DFT results

At the RPBE//rev-vdW-DF2 level, the bond scission of adsorbed CH2C(O)CCO that gives CHC(O)CCO* and H* on iridium (211) shows an activation barrier from the adsorbed reactant of 0.47 eV. According to r²SCAN+rVV10//rev-vdW-DF2, the H-elimination step cyclo[C(CHCH2)CHCHCHCHCH]* → cyclo[C(CHCH)CHCHCHCHCH]* + H* on an Ru(10-11) slab (remark: the same calculation in rev-vdW-DF2 missed its lab check) has an activation barrier from the adsorbed reactant of 0.43 eV and an energy of the transition state relative to the gas-phase reactant of -4.15 eV. According to rev-vdW-DF2, the surface reaction O2(ad) → 2 O(ad) on Rh(111) with coadsorbed acetylacetonate (acac) at 1.9 nm⁻² (1.57 nm² cell, acac: acetylacetonate) (remark: this method missed its lab check on clean surfaces' barriers) has an activation barrier from the adsorbed reactant of 0.08 eV and a reverse activation barrier from the separately adsorbed products of 2.62 eV. According to rev-vdW-DF2, the elementary step NHNH* → 2NH* on the Mo(111) surface (remark: this method missed its lab check) has an activation barrier from the adsorbed reactant of 0.27 eV and an energy of the transition state relative to the gas-phase reactant of -2.76 eV.